Computed values

G0W0 from r2SCAN predicts that ordered Mg₀.₂₅Zn₀.₇₅Au in No. 123 (start: r²SCAN) has a hot-electron lifetime at 2 eV (G0W0) of 19.3 fs, a single-shot GW inelastic MFP of excited electrons at 2 eV of 24.0 nm, a G0W0 hole lifetime at 2 eV of 15.4 fs, a G0W0 hole inelastic mean free path at 2 eV of 16.7 nm and a single-shot GW inelastic MFP of excited electrons at 5 eV of 4.3 nm.
G0W0 from r2SCAN gives intermetallic ScTi₃Zn₄ in No. 229 (start: r²SCAN) a hot-electron lifetime at 2 eV (G0W0) of 2.8 fs, a single-shot GW inelastic MFP of excited electrons at 2 eV of 0.8 nm, a G0W0 hole lifetime at 2 eV of 2.5 fs, a G0W0 hole inelastic mean free path at 2 eV of 1.6 nm and a single-shot GW inelastic MFP of excited electrons at 5 eV of 0.5 nm.
G0W0 from r2SCAN predicts that the palladium gold hydride PdAu₃H in No. 129 (start: r²SCAN) has a hot-electron lifetime at 2 eV (G0W0) of 13.4 fs, a single-shot GW inelastic MFP of excited electrons at 2 eV of 16.3 nm, a G0W0 hole lifetime at 2 eV of 19.0 fs, a G0W0 hole inelastic mean free path at 2 eV of 4.5 nm and a single-shot GW inelastic MFP of excited electrons at 5 eV of 3.4 nm.
G0W0 from r2SCAN gives Sc2Ti3Sn3 in P63/mcm (start: r²SCAN) a hot-electron lifetime at 2 eV (G0W0) of 2.6 fs, a single-shot GW inelastic MFP of excited electrons at 2 eV of 0.3 nm, a G0W0 hole lifetime at 2 eV of 4.7 fs, a G0W0 hole inelastic mean free path at 2 eV of 1.0 nm and a single-shot GW inelastic MFP of excited electrons at 5 eV of 0.3 nm.
G0W0 from r2SCAN gives Ga₂Ge₂As in No. 141 (start: r²SCAN) a hot-electron lifetime at 2 eV (G0W0) of 10.3 fs, a single-shot GW inelastic MFP of excited electrons at 2 eV of 5.4 nm, a G0W0 hole lifetime at 2 eV of 3.3 fs, a G0W0 hole inelastic mean free path at 2 eV of 1.7 nm and a single-shot GW inelastic MFP of excited electrons at 5 eV of 2.2 nm.
G0W0 from r2SCAN gives TiGa3 in I4/mmm (start: r²SCAN) a hot-electron lifetime at 2 eV (G0W0) of 5.2 fs, a single-shot GW inelastic MFP of excited electrons at 2 eV of 1.6 nm, a G0W0 hole lifetime at 2 eV of 9.9 fs, a G0W0 hole inelastic mean free path at 2 eV of 5.6 nm and a single-shot GW inelastic MFP of excited electrons at 5 eV of 1.0 nm.
G0W0 from r2SCAN gives tantalum trisulphide in No. 12 a hot-electron lifetime at 2 eV (G0W0) of 4.8 fs, a single-shot GW inelastic MFP of excited electrons at 2 eV of 0.8 nm, a single-shot GW inelastic MFP of excited electrons at 5 eV of 0.6 nm, a G0W0 hole lifetime at 2 eV of 9.6 fs and a G0W0 hole inelastic mean free path at 2 eV of 2.0 nm.
G0W0 from r2SCAN predicts that the hafnium beryllium silicide HfBeSi in No. 109 has a hot-electron lifetime at 2 eV (G0W0) of 24.9 fs, a single-shot GW inelastic MFP of excited electrons at 2 eV of 15.3 nm, a single-shot GW inelastic MFP of excited electrons at 5 eV of 1.4 nm, a G0W0 hole lifetime at 2 eV of 25.0 fs and a G0W0 hole inelastic mean free path at 2 eV of 11.1 nm.
G0W0 from r2SCAN predicts that PtAg4 in I4/m has a hot-electron lifetime at 2 eV (G0W0) of 11.9 fs, a single-shot GW inelastic MFP of excited electrons at 2 eV of 16.2 nm, a single-shot GW inelastic MFP of excited electrons at 5 eV of 3.1 nm, a G0W0 hole lifetime at 2 eV of 6.3 fs and a G0W0 hole inelastic mean free path at 2 eV of 1.2 nm.
G0W0 from r2SCAN gives intermetallic Zn₃Al in No. 166 a hot-electron lifetime at 2 eV (G0W0) of 15.2 fs, a single-shot GW inelastic MFP of excited electrons at 2 eV of 18.0 nm, a single-shot GW inelastic MFP of excited electrons at 5 eV of 5.0 nm, a G0W0 hole lifetime at 2 eV of 10.9 fs and a G0W0 hole inelastic mean free path at 2 eV of 12.9 nm.
G0W0 from r2SCAN predicts that BiTiSe2 in R-3m (start: r²SCAN) has a hot-electron lifetime at 2 eV (G0W0) of 2.2 fs, a single-shot GW inelastic MFP of excited electrons at 2 eV of 0.9 nm, a G0W0 hole lifetime at 2 eV of 9.2 fs, a G0W0 hole inelastic mean free path at 2 eV of 5.9 nm and a single-shot GW inelastic MFP of excited electrons at 5 eV of 0.9 nm.
G0W0 from r2SCAN gives CsCl-type ScCu a hot-electron lifetime at 2 eV (G0W0) of 3.6 fs, a single-shot GW inelastic MFP of excited electrons at 2 eV of 1.3 nm, a single-shot GW inelastic MFP of excited electrons at 5 eV of 0.3 nm, a G0W0 hole lifetime at 2 eV of 4.2 fs and a G0W0 hole inelastic mean free path at 2 eV of 1.9 nm.
G0W0 from r2SCAN predicts that Si6P in Pnma (start: r²SCAN) has a hot-electron lifetime at 2 eV (G0W0) of 5.2 fs, a single-shot GW inelastic MFP of excited electrons at 2 eV of 3.2 nm, a G0W0 hole lifetime at 2 eV of 26.2 fs, a G0W0 hole inelastic mean free path at 2 eV of 13.0 nm and a single-shot GW inelastic MFP of excited electrons at 5 eV of 1.9 nm.
G0W0 from r2SCAN gives the palladium germanide PdGe₂ in No. 225 a hot-electron lifetime at 2 eV (G0W0) of 8.1 fs, a single-shot GW inelastic MFP of excited electrons at 2 eV of 7.3 nm, a single-shot GW inelastic MFP of excited electrons at 5 eV of 2.9 nm, a G0W0 hole lifetime at 2 eV of 11.9 fs and a G0W0 hole inelastic mean free path at 2 eV of 8.7 nm.
G0W0 from r2SCAN gives Cu3Sn2Sb in P63/mmc (start: r²SCAN) a hot-electron lifetime at 2 eV (G0W0) of 11.8 fs, a single-shot GW inelastic MFP of excited electrons at 2 eV of 11.0 nm, a G0W0 hole lifetime at 2 eV of 12.8 fs, a G0W0 hole inelastic mean free path at 2 eV of 9.1 nm and a single-shot GW inelastic MFP of excited electrons at 5 eV of 2.8 nm.
G0W0 from r2SCAN predicts that SrAuIn4 in Cmcm has a hot-electron lifetime at 2 eV (G0W0) of 13.5 fs, a single-shot GW inelastic MFP of excited electrons at 2 eV of 8.3 nm, a single-shot GW inelastic MFP of excited electrons at 5 eV of 1.2 nm, a G0W0 hole lifetime at 2 eV of 8.7 fs and a G0W0 hole inelastic mean free path at 2 eV of 5.5 nm.
G0W0 from r2SCAN gives ordered Hf₀.₇₅Ti₀.₂₅ in No. 194 (start: r²SCAN) a hot-electron lifetime at 2 eV (G0W0) of 2.9 fs, a single-shot GW inelastic MFP of excited electrons at 2 eV of 0.7 nm, a G0W0 hole lifetime at 2 eV of 3.4 fs, a G0W0 hole inelastic mean free path at 2 eV of 1.0 nm and a single-shot GW inelastic MFP of excited electrons at 5 eV of 0.2 nm.
G0W0 from r2SCAN gives ordered CuIn₁.₅Al₀.₅ in No. 115 a hot-electron lifetime at 2 eV (G0W0) of 16.5 fs, a single-shot GW inelastic MFP of excited electrons at 2 eV of 20.3 nm, a single-shot GW inelastic MFP of excited electrons at 5 eV of 4.2 nm, a G0W0 hole lifetime at 2 eV of 10.6 fs and a G0W0 hole inelastic mean free path at 2 eV of 10.5 nm.